Calculated properties

Crystal, Case, Functional, Shortest W–Rh interatomic distance [Å], Tungsten solute charge by Bader partitioning [e], Extra boundary-normal displacement of the grains compared with the clean boundary (positive = expansion) [Å]
W-doped Σ5 (310)[001] symmetric tilt grain boundary in fcc Rh, "replacing Rh, 1.09 solute atoms per nm²", r2SCAN meta-GGA, 2.61, 1.21, 0.01